Simulation summary

ZrOsCoGa in F-43m, same cell size and shape as ZrFeCoGa
functional: HSE06
magnetic moment: 0.00 μB per atom

MgSnCl6 in R-3
functional: SevenNet-0 (machine-learned potential)
elastic constant C44: 20.34 GPa
Poisson's ratio (Hill average): 0.180
longitudinal speed of sound in a polycrystal: 3.776 km/s
transverse speed of sound in a polycrystal: 2.358 km/s
elastic Debye temperature: 263.5 K

HfZrSeS5 in Pm
functional: rev-vdW-DF2
bulk modulus: 41 GPa

LaGaN2 in P3_121, under uniaxial strain of -3.6% in the [0001] direction
functional: HSE06
theoretical band gap: 3.98 eV

MgCd2HgS4 in I-42m
functional: MACE-MPA-0 (machine-learned potential)
shear modulus (Hill average): 15.60 GPa
Young's modulus (Hill average): 42.44 GPa
elastic constant C11: 60.10 GPa
elastic constant C12: 45.29 GPa
elastic constant C13: 45.57 GPa
elastic constant C33: 62.03 GPa

ordered Cd0.5Zn0.5Se in P3m1, biaxially strained by -3.6% in the (0001) plane
functional: PBEsol+D3(BJ)
remark: without LO-TO splitting
highest zone-center phonon: 234 cm⁻¹

sodium octafluorotantalate in C2/c, at 8 gigapascals
functional: HSE06
theoretical smallest direct gap: 6.843 eV

AgTlVF6 in F-43m
functional: r2SCAN
magnetic moment: 0.11 μB per atom